Relaxed structures from a DFT study of Hf on W's site at the 1/2⟨111⟩ edge dislocation in W (Im-3m)

They can include metastable forms and reference structures, such as a clean host or a free molecule. Learned potentials proposed many of the starting structures, and made any amorphous part.

The defect in the dipole's cell (HfW608), relaxed in PBEsol with the first 427 atoms held:
609
Lattice="39.8148 0 0 0.4843 31.2347 -2.5757 0 0 7.7272" pbc="T T T"
W 0.711 15.689 -1.291
W 3.355 15.82 -1.294
W 16.659 15.759 -1.286
W 6.01 15.929 -1.294
W 14.012 15.882 -1.284
W 8.679 15.984 -1.291
W 11.351 15.967 -1.287
W 0.592 20.234 -1.29
W 3.272 20.339 -1.292
W 16.762 20.297 -1.286
W 5.967 20.417 -1.292
W 11.377 20.444 -1.288
W 14.076 20.389 -1.286
W 8.672 20.455 -1.29
W 0.388 24.712 -1.285
W 3.152 24.807 -1.289
W 16.925 24.777 -1.291
W 5.909 24.88 -1.291
W 8.663 24.918 -1.29
W 11.415 24.911 -1.289
W 14.168 24.861 -1.289
W 22.781 28.905 -1.29
W 19.92 29.047 -1.291
W 37.164 28.962 -1.287
W 40.011 29.091 -1.287
W 3.028 29.21 -1.289
W 17.08 29.177 -1.29
W 5.849 29.31 -1.29
W 14.257 29.289 -1.29
W 8.653 29.368 -1.291
W 11.45 29.361 -1.29
W 5.374 9.097 -0.057
W 7.901 9.272 -0.063
W 0.574 0.068 -0.001
W 17.627 0.074 -0.002
W 3.426 0.197 -0.001
W 14.772 0.211 -0.003
W 6.273 0.311 -0.003
W 11.928 0.324 0
W 9.102 0.365 -0.002
W 26.237 4.12 -0.001
W 29.012 4.095 0
W 31.789 4.123 0.001
W 23.455 4.192 0
W 34.573 4.195 0
W 20.657 4.295 0.002
W 37.372 4.295 -0.003
W 0.37 4.408 -0.006
W 17.84 4.415 0.005
W 3.21 4.536 -0.01
W 14.991 4.553 0.006
W 6.105 4.687 -0.01
W 12.079 4.715 -0.001
W 9.093 4.819 0
W 23.569 8.638 -0.002
W 26.292 8.576 -0.002
W 29.019 8.553 -0.001
W 31.748 8.574 0.001
W 34.474 8.634 0.002
W 20.855 8.729 0.001
W 37.193 8.722 -0.002
W 18.154 8.838 0.008
W 39.901 8.827 -0.008
W 2.76 8.949 -0.023
W 15.489 8.968 0.026
W 10.375 9.293 0.041
W 18.364 13.384 -0.001
W 39.701 13.363 0
W 2.523 13.502 -0.004
W 15.731 13.528 0.002
W 5.157 13.643 -0.005
W 7.801 13.742 -0.004
W 13.098 13.666 0.002
W 10.452 13.753 0
W 2.43 18.047 -0.005
W 5.097 18.148 -0.005
W 15.82 18.071 0.002
W 7.779 18.21 -0.003
W 10.468 18.217 0
W 13.151 18.166 0.002
W 2.308 22.552 -0.002
W 5.031 22.632 -0.004
W 15.933 22.578 -0.001
W 7.758 22.681 -0.003
W 10.486 22.687 -0.001
W 13.212 22.651 0
W 18.875 26.91 -0.005
W 39.164 26.873 0.003
W 2.158 26.983 0
W 16.072 27.02 -0.002
W 4.952 27.076 -0.002
W 7.733 27.134 -0.003
W 10.508 27.145 -0.002
W 13.285 27.104 -0.001
W 27.611 30.897 -0.001
W 30.434 30.887 0.001
W 24.773 30.992 0
W 33.269 30.965 0
W 21.919 31.124 0
W 36.119 31.087 -0.002
W 38.972 31.217 -0.001
W 12.895 9.13 0.063
W 7.845 6.914 1.249
W 25.276 1.925 1.288
W 28.078 1.872 1.288
W 30.875 1.887 1.288
W 22.458 2.027 1.288
W 33.685 1.962 1.288
W 36.509 2.071 1.286
W 19.623 2.152 1.289
W 39.346 2.193 1.285
W 2.385 2.325 1.284
W 16.77 2.29 1.288
W 13.895 2.44 1.286
W 5.261 2.468 1.286
W 8.141 2.579 1.282
W 11.014 2.568 1.288
W 28.098 6.325 1.287
W 30.85 6.332 1.288
W 22.591 6.436 1.289
W 25.346 6.362 1.287
W 33.605 6.383 1.288
W 19.829 6.534 1.292
W 36.365 6.465 1.286
W 17.058 6.646 1.3
W 39.13 6.564 1.281
W 2.091 6.674 1.271
W 4.908 6.789 1.259
W 14.248 6.765 1.31
W 11.331 6.902 1.325
W 36.219 10.936 1.29
W 20.054 11.022 1.287
W 38.894 11.047 1.287
W 17.401 11.149 1.293
W 1.731 11.175 1.279
W 4.355 11.326 1.27
W 14.775 11.3 1.302
W 6.958 11.479 1.267
W 9.565 11.543 1.288
W 12.173 11.461 1.306
W 1.592 15.734 1.284
W 17.539 15.714 1.289
W 14.896 15.844 1.292
W 4.239 15.86 1.281
W 12.24 15.945 1.29
W 6.899 15.955 1.283
W 9.57 15.986 1.287
W 1.483 20.271 1.284
W 17.653 20.261 1.288
W 4.169 20.369 1.283
W 6.868 20.435 1.285
W 12.278 20.431 1.289
W 14.973 20.361 1.29
W 9.574 20.457 1.287
W 1.309 24.746 1.289
W 17.845 24.745 1.283
W 4.072 24.835 1.286
W 15.086 24.836 1.286
W 6.828 24.898 1.285
W 9.58 24.921 1.286
W 12.332 24.899 1.287
W 35.253 28.87 1.289
W 20.871 29.001 1.285
W 38.115 29.006 1.289
W 1.141 29.131 1.288
W 18.025 29.135 1.285
W 3.97 29.246 1.286
W 6.786 29.336 1.285
W 12.383 29.343 1.285
W 15.196 29.255 1.286
W 9.586 29.374 1.285
W 3.644 8.994 2.544
W 6.228 9.16 2.504
W 8.746 9.3 2.54
W 18.579 0.028 2.575
W 1.525 0.112 2.575
W 4.377 0.238 2.574
W 15.724 0.166 2.573
W 7.218 0.338 2.571
W 12.874 0.291 2.574
W 10.042 0.362 2.574
W 27.163 4.106 2.575
W 29.937 4.099 2.576
W 32.716 4.143 2.576
W 24.384 4.164 2.575
W 35.505 4.226 2.575
W 21.591 4.258 2.577
W 38.308 4.331 2.572
W 1.313 4.449 2.568
W 18.781 4.373 2.579
W 15.946 4.505 2.583
W 4.167 4.583 2.566
W 7.089 4.737 2.574
W 13.058 4.661 2.581
W 10.076 4.81 2.566
W 24.476 8.614 2.573
W 27.2 8.563 2.574
W 29.928 8.555 2.576
W 32.656 8.59 2.577
W 21.758 8.696 2.575
W 35.381 8.661 2.577
W 19.052 8.8 2.581
W 38.098 8.755 2.572
W 0.982 8.865 2.564
W 16.375 8.921 2.593
W 13.754 9.07 2.625
W 11.222 9.255 2.642
W 19.244 13.339 2.574
W 37.936 13.276 2.577
W 0.766 13.408 2.574
W 16.608 13.479 2.577
W 3.401 13.55 2.571
W 13.976 13.623 2.578
W 6.037 13.683 2.571
W 11.336 13.732 2.577
W 8.685 13.758 2.573
W 0.66 17.966 2.572
W 16.705 18.033 2.577
W 3.317 18.084 2.57
W 14.043 18.138 2.578
W 5.99 18.174 2.571
W 8.675 18.219 2.573
W 11.364 18.205 2.576
W 0.498 22.487 2.577
W 16.838 22.548 2.574
W 3.215 22.581 2.572
W 14.12 22.63 2.576
W 5.939 22.653 2.572
W 8.667 22.688 2.573
W 11.395 22.68 2.575
W 19.814 26.871 2.57
W 40.102 26.911 2.577
W 3.09 27.016 2.574
W 17.005 26.986 2.572
W 5.88 27.1 2.573
W 8.658 27.144 2.573
W 11.433 27.137 2.574
W 14.212 27.08 2.574
W 28.553 30.881 2.576
W 31.377 30.904 2.578
W 25.72 30.953 2.575
W 34.218 31.004 2.575
W 22.871 31.078 2.576
W 37.07 31.13 2.574
W 20.015 31.216 2.575
W 3.022 6.712 3.841
W 5.87 6.835 3.829
W 5.223 11.382 3.842
W 7.826 11.514 3.846
W 26.212 1.9 3.864
W 29.01 1.869 3.864
W 31.81 1.906 3.864
W 23.399 1.989 3.863
W 34.625 1.996 3.863
W 20.57 2.109 3.864
W 37.454 2.111 3.861
W 0.48 2.236 3.86
W 17.724 2.243 3.864
W 3.342 2.372 3.86
W 14.856 2.39 3.862
W 6.223 2.512 3.862
W 11.973 2.532 3.86
W 9.099 2.584 3.859
W 26.263 6.345 3.862
W 29.015 6.322 3.863
W 31.768 6.345 3.864
W 23.51 6.408 3.863
W 34.524 6.407 3.863
W 20.75 6.499 3.866
W 37.286 6.497 3.86
W 0.238 6.599 3.854
W 17.984 6.607 3.872
W 15.193 6.724 3.884
W 8.96 6.919 3.85
W 12.319 6.864 3.899
W 20.943 10.983 3.861
W 37.113 10.971 3.865
W 18.283 11.105 3.866
W 39.78 11.088 3.86
W 2.609 11.222 3.852
W 15.648 11.246 3.874
W 13.041 11.413 3.883
W 10.437 11.53 3.874
W 39.646 15.643 3.862
W 18.419 15.668 3.863
W 2.473 15.778 3.858
W 15.778 15.802 3.867
W 5.124 15.897 3.857
W 13.127 15.916 3.867
W 7.788 15.974 3.86
W 10.46 15.981 3.864
W 2.377 20.306 3.859
W 15.868 20.331 3.865
W 5.068 20.395 3.859
W 7.77 20.447 3.861
W 13.178 20.412 3.865
W 10.476 20.453 3.863
W 18.767 24.71 3.857
W 39.28 24.678 3.868
W 2.231 24.778 3.863
W 16.005 24.808 3.861
W 4.99 24.859 3.861
W 7.746 24.911 3.861
W 10.498 24.919 3.862
W 13.25 24.882 3.862
W 36.209 28.917 3.865
W 21.824 28.954 3.861
W 39.063 29.049 3.864
W 18.971 29.092 3.86
W 2.086 29.171 3.863
W 16.137 29.217 3.861
W 4.91 29.28 3.861
W 13.319 29.319 3.861
W 7.72 29.356 3.861
W 10.518 29.371 3.861
W 16.676 0.12 5.149
W 5.325 0.277 5.149
W 13.822 0.253 5.149
W 8.161 0.356 5.148
W 36.438 4.259 5.149
W 39.246 4.369 5.146
W 2.259 4.491 5.142
W 5.133 4.634 5.141
W 11.078 4.768 5.137
W 25.384 8.593 5.149
W 39.001 8.79 5.146
W 1.873 8.905 5.135
W 4.513 9.043 5.108
W 7.064 9.223 5.073
W 20.125 13.295 5.148
W 1.645 13.455 5.149
W 4.278 13.598 5.146
W 6.918 13.717 5.147
W 1.544 18.008 5.147
W 4.206 18.118 5.146
W 6.884 18.195 5.147
W 17.742 22.515 5.148
W 4.122 22.608 5.147
W 6.848 22.669 5.148
W 17.939 26.949 5.147
W 6.806 27.119 5.148
W 9.583 27.148 5.149
W 15.141 27.052 5.149
W 39.438 0.025 5.15
W 2.475 0.155 5.151
W 10.984 0.347 5.151
W 25.311 4.14 5.151
W 28.088 4.098 5.151
W 30.863 4.108 5.152
W 22.524 4.224 5.152
W 33.644 4.167 5.151
W 19.72 4.334 5.154
W 16.896 4.459 5.158
W 14.028 4.606 5.156
W 8.095 4.783 5.159
W 28.11 8.556 5.15
W 30.838 8.562 5.152
W 33.565 8.611 5.153
W 22.663 8.666 5.15
W 36.287 8.69 5.151
W 19.952 8.763 5.154
W 17.263 8.878 5.163
W 14.616 9.017 5.187
W 12.057 9.2 5.225
W 9.556 9.3 5.156
W 38.819 13.319 5.152
W 17.486 13.431 5.151
W 14.854 13.577 5.154
W 12.218 13.703 5.154
W 9.568 13.762 5.15
W 17.589 17.992 5.153
W 14.932 18.106 5.154
W 9.572 18.221 5.15
W 12.259 18.189 5.153
W 1.403 22.52 5.151
W 15.027 22.606 5.151
W 9.577 22.69 5.15
W 12.304 22.668 5.151
W 38.225 26.834 5.155
W 1.223 26.947 5.152
W 4.022 27.047 5.15
W 12.358 27.123 5.15
W 26.667 30.92 5.15
W 29.493 30.878 5.151
W 32.322 30.931 5.152
W 23.822 31.034 5.152
W 35.168 31.045 5.15
W 20.968 31.17 5.151
W 38.021 31.173 5.15
W 27.145 1.883 6.44
W 29.943 1.875 6.44
W 32.746 1.932 6.439
W 24.338 1.955 6.439
W 35.567 2.032 6.438
W 21.515 2.067 6.44
W 18.675 2.197 6.44
W 38.399 2.151 6.436
W 1.431 2.28 6.436
W 15.814 2.339 6.439
W 4.301 2.42 6.437
W 12.933 2.49 6.436
W 7.182 2.55 6.436
W 10.057 2.582 6.439
W 27.181 6.332 6.438
W 29.933 6.325 6.439
W 24.428 6.383 6.439
W 32.686 6.362 6.44
W 35.444 6.435 6.438
W 21.671 6.467 6.441
W 38.208 6.53 6.435
W 1.163 6.636 6.426
W 18.907 6.569 6.446
W 3.961 6.749 6.413
W 6.849 6.882 6.393
W 21.835 10.947 6.436
W 38.005 11.008 6.439
W 0.849 11.131 6.433
W 19.167 11.063 6.44
W 16.523 11.196 6.447
W 3.483 11.273 6.424
W 6.089 11.435 6.417
W 8.694 11.537 6.429
W 16.128 6.685 6.456
W 13.293 6.811 6.466
W 10.273 6.922 6.451
W 13.906 11.357 6.457
W 11.304 11.501 6.455
W 19.298 15.621 -1.289
W 27.292 19.744 -1.295
W 29.915 19.707 -1.257
W 32.513 19.808 -1.27
W 24.687 19.887 -1.3
W 22.072 20.047 -1.298
W 35.116 19.968 -1.277
W 37.749 20.111 -1.284
W 19.427 20.181 -1.289
W 28.314 24.336 -1.296
W 25.299 24.435 -1.319
W 34.638 24.495 -1.262
W 22.465 24.559 -1.307
W 37.434 24.605 -1.277
W 19.688 24.674 -1.296
W 28.537 28.664 -1.289
W 31.415 28.696 -1.287
W 25.66 28.756 -1.286
W 34.296 28.823 -1.287
W 31.753 24.365 -1.239
W 26.533 22.052 -0.075
W 26.336 13.05 -0.004
W 29.024 13.022 -0.001
W 31.714 13.043 0.002
W 23.663 13.135 -0.005
W 34.391 13.122 0.003
W 37.053 13.234 0.002
W 21.006 13.251 -0.003
W 26.371 17.532 -0.001
W 29.028 17.472 -0.001
W 31.686 17.518 -0.001
W 34.321 17.643 0.001
W 23.739 17.665 -0.003
W 21.109 17.812 -0.001
W 36.953 17.786 0
W 18.471 17.948 0.001
W 39.593 17.922 -0.003
W 29.039 21.958 -0.008
W 23.976 22.227 -0.037
W 34.086 22.199 0.041
W 36.725 22.336 0.014
W 21.331 22.365 -0.013
W 18.644 22.481 -0.005
W 39.411 22.451 0.004
W 27.516 26.484 0.015
W 30.504 26.469 -0.011
W 24.564 26.64 -0.007
W 33.467 26.61 0.01
W 21.698 26.785 -0.009
W 36.338 26.751 0.009
W 31.537 22.027 0.076
W 26.271 24.384 1.246
W 25.417 10.83 1.284
W 28.12 10.787 1.287
W 30.826 10.795 1.288
W 33.529 10.845 1.291
W 22.727 10.912 1.284
W 25.467 15.323 1.28
W 28.131 15.253 1.282
W 30.807 15.267 1.292
W 33.474 15.343 1.293
W 22.816 15.439 1.283
W 36.124 15.463 1.29
W 20.177 15.576 1.286
W 38.766 15.598 1.287
W 28.146 19.715 1.253
W 30.769 19.731 1.291
W 25.549 19.831 1.269
W 33.376 19.861 1.3
W 22.945 19.997 1.277
W 35.989 20.019 1.298
W 20.312 20.138 1.283
W 38.633 20.153 1.289
W 29.651 24.339 1.297
W 32.729 24.41 1.325
W 23.4 24.521 1.265
W 35.575 24.53 1.309
W 20.611 24.637 1.277
W 38.358 24.642 1.296
W 26.62 28.715 1.29
W 29.497 28.662 1.291
W 32.374 28.732 1.287
W 23.738 28.855 1.287
W 27.37 21.995 2.507
W 24.836 22.177 2.525
W 27.231 13.034 2.573
W 29.921 13.021 2.576
W 24.551 13.102 2.572
W 32.606 13.067 2.577
W 21.89 13.21 2.572
W 35.28 13.157 2.578
W 27.257 17.505 2.572
W 29.919 17.456 2.561
W 24.615 17.613 2.571
W 32.563 17.556 2.574
W 35.197 17.691 2.578
W 21.987 17.765 2.574
W 37.832 17.832 2.575
W 19.351 17.904 2.576
W 29.848 21.991 2.594
W 32.368 22.084 2.644
W 34.953 22.247 2.605
W 22.219 22.321 2.558
W 19.543 22.444 2.569
W 37.615 22.376 2.585
W 28.519 26.44 2.583
W 31.51 26.511 2.578
W 25.533 26.586 2.568
W 22.648 26.74 2.567
W 34.43 26.66 2.585
W 37.283 26.793 2.582
W 26.389 19.785 3.847
W 27.258 24.355 3.816
W 24.346 24.481 3.839
W 21.536 24.598 3.849
W 26.317 10.811 3.861
W 29.022 10.785 3.863
W 31.728 10.807 3.864
W 23.623 10.882 3.859
W 34.426 10.873 3.866
W 29.026 15.247 3.862
W 26.352 15.291 3.856
W 31.701 15.281 3.869
W 23.699 15.398 3.858
W 34.359 15.381 3.868
W 21.057 15.53 3.861
W 37.005 15.508 3.865
Hf 29.03 19.708 3.861
W 31.672 19.766 3.878
W 23.819 19.942 3.85
W 34.243 19.914 3.878
W 21.19 20.094 3.858
W 36.87 20.066 3.869
W 18.542 20.221 3.863
W 39.517 20.194 3.863
W 30.758 24.344 3.913
W 33.689 24.454 3.892
W 36.506 24.568 3.879
W 27.58 28.678 3.862
W 30.455 28.666 3.868
W 24.699 28.805 3.864
W 33.335 28.776 3.864
W 28.128 13.024 5.15
W 25.445 13.077 5.148
W 22.776 13.171 5.148
W 22.864 17.715 5.148
W 38.712 17.878 5.15
W 28.222 21.997 5.123
W 25.7 22.114 5.088
W 23.105 22.275 5.125
W 20.44 22.405 5.142
W 23.602 26.692 5.143
W 20.754 26.829 5.144
W 30.818 13.029 5.153
W 33.501 13.091 5.153
W 36.167 13.194 5.154
W 28.137 17.462 5.164
W 30.799 17.494 5.154
W 25.496 17.574 5.151
W 33.444 17.593 5.155
W 36.075 17.74 5.152
W 20.231 17.859 5.152
W 30.697 21.977 5.214
W 33.227 22.149 5.208
W 35.837 22.292 5.171
W 38.512 22.415 5.158
W 29.503 26.431 5.151
W 26.514 26.533 5.151
W 32.494 26.56 5.162
W 35.387 26.707 5.161
W 27.218 10.798 6.437
W 29.924 10.786 6.439
W 32.629 10.824 6.441
W 24.519 10.852 6.435
W 35.324 10.902 6.442
W 29.921 15.25 6.443
W 27.246 15.274 6.434
W 32.588 15.309 6.446
W 24.582 15.359 6.433
W 35.243 15.42 6.443
W 21.936 15.484 6.435
W 37.886 15.553 6.44
